DFT results

Calculations on a single Ru adatom on Co-substituted Mo(110) (Co in 1/4 of the top layer) with transition-state theory on RPBE with PBEsol's prefactor (remark: not checked against measurements; the added element's arrangement is assumed) yield a rate per path of hopping in the easiest direction (25 °C) of 6.9 s⁻¹, a rate per path of hopping in the easiest direction (100 °C) of 1400 s⁻¹, a rate per path of hopping in the easiest direction (250 °C) of 620000 s⁻¹ and a rate per path of hopping in the easiest direction (400 °C) of 1.8e+07 s⁻¹.